When interstitial Rh in a-SiOₓ with stoichiometry parameter x = 1.5 (net charge 0, mean of the cells) is calculated with HSE06 on r²SCAN geometries (remark: not checked against measurements; the glass is a bond-switching model), the barrier to migrate 10 Å from its lowest site is 2.05 eV.
When Mn/Pd(100) (single adatom) is calculated with DFT-PBEsol, the distance to the nearest Pd atom (at its lowest site) is 2.47 Å, the height above the clean surface's outermost atom (at its lowest site) is 1.51 Å, the Bader charge (at its lowest site) is 0.71 e and the magnitude of its Hirshfeld spin moment (at its lowest site) is 4.28 μB.
We ran HSE06 ΔSCF on r²SCAN+rVV10 geometries on an N atom (in C8H24N4Ta; bonded to 2 C and Ta; N-C 1.45 to 1.46 Å, N-Ta 2.02 Å) of the adsorbed product of the step Ta(NMe2)5 → Ta(NMe2)4* + NMe2* on HfO2(-111) (monoclinic, clean surface) (θ = 0.76 nm⁻²) (remark: its lab check passed, but had no case like this; the product may have lower forms) and found that its core-level N 1s binding energy (from the vacuum level of the adsorbate-free surface, calibrated to one measured line) is 403.31 eV.
When N_P–P_In in ZB InP (charge 0, atom: In with 1 N at 2.12 Å and 3 P at 2.58 to 2.61 Å, 2.1 Å from the defect) is calculated with r²SCAN ΔSCF (remark: such values missed their lab check, which had only other elements; one k-point can split like atoms by about 0.3 eV), the core-level In 3d binding-energy shift (relative to the perfect crystal) is -0.32 eV, the initial-state part of the In 3d shift (relative to the perfect crystal) is -0.42 eV and the final-state (screening) part of the In 3d shift (relative to the perfect crystal) is 0.10 eV.
When the reaction Co(tmeda)Cl2* → CoCl2* + tmeda* on Si-terminated CoSi2(111) precovered with 16.1 Si per nm² (1.49 nm² cell, tmeda: tetramethylethylenediamine) is calculated with r²SCAN+rVV10//rev-vdW-DF2 (remark: the same calculation in rev-vdW-DF2 missed its lab check on clean surfaces' barriers; only an estimate, as no saddle converged; a reactant or product has no intact minimum), the energy of the transition state relative to the gas-phase reactant is -1.43 eV.
When an In atom (bonded to 6 O at 2.11 to 2.29 Å) in indium gallium oxide (amorphous, 2 In per 1 Ga) (sample 6, generated by quenching, no defect introduced) is calculated with LAK on r²SCAN geometries (remark: such values missed their lab check, which had only other elements; a learned potential made the glass), the quadrupole coupling C_Q of ¹¹⁵In is -203 MHz.
We ran DFT-PBEsol on Ca-doped t-Hf0.5Zr0.5O2 (P42/nmc) with 3.12% cation substitution, 1.56% charge-compensating and 1.56% uncompensated O vacancies per O site (zero pressure, one Zr16Hf15CaO62 SQS) (remark: not checked against measurements) and found that its mean optical permittivity is 5.57.
When the recoil ejection of O from the surface of bare Cu2O(111) (kick along the outward normal to the O atom, which has 3 O-Cu bonds to the surface and lies 0.01 Å below the highest atom, 1.24 nm² cell at 0 K) is calculated with RPBE on r²SCAN geometries (remark: not checked against measurements), the frozen-atom removal energy (to take neutral O far away with every atom frozen) is 5.89 eV.
We ran PBEsol on rescaled r²SCAN geometries on an additional O atom in a-Ta50Si20N30 (averaged over structural models, ZPE neglected) (remark: not checked against measurements; a most stable site has a host atom moved to another place, and a lower one may have been missed; the glass itself settled at a site, which makes this unsure; a site's energy may be too low, if the glass itself settled; a learned potential made the glass) and found that its solution energy at the most stable site (per atom, from triplet O2 gas) is -3.78 eV.
When a short-circuited RuAl(110)/Hf0.5Zr0.5O2(001)/RuAl(110) capacitor with a ferroelectric Pca2_1 film (8 cation planes thick, ordered alloy, CsCl-type RuAl strained to fit the film, abrupt single-domain model, polarization counted from cubic fluorite, with 1/2 N added for each outermost cation at its top interface, polarized away from the top interface, planes counted from the interface that the polarization points away from) is calculated with r²SCAN+rVV10 (remark: not checked against measurements), the mean cation Bader charge in cation plane 7 is 2.66 e and the mean cation Bader charge in cation plane 8 is 2.34 e.
We ran LAK on r²SCAN geometries on 2H-CdSe (P6₃mc) with Al substituting for 1.39% of the Cd, 2.4×10²⁰ cm⁻³ (periodically repeated neutral impurity, at the pure host's r2SCAN+rVV10 lattice constants, SOC not included) (remark: the same calculation in HSE06 missed its lab check) and found that its calculated change in the band gap on doping (between the host-like band edges) is -0.007 eV.
When the reaction O-InMe2* + H2O2 → O-InMe(OMe)* + H2O (oxidant's insertion; following O-H* + InMe3 → O-InMe2* + CH4; the grafted In is bonded to one O and one OH of the surface) on OH-terminated α-cristobalite SiO2(101) with 4.9 OH nm⁻² as single silanols (simulation cell of area 1.63 nm²) is calculated with r²SCAN+rVV10 (remark: not checked against measurements; other bonds change too), the reaction energy (from the separated reactants to the separated products) is -2.79 eV, the reaction energy (from the separated reactants to the adsorbed products, before desorption) is -3.40 eV and the desorption energy of the gaseous product is 0.61 eV.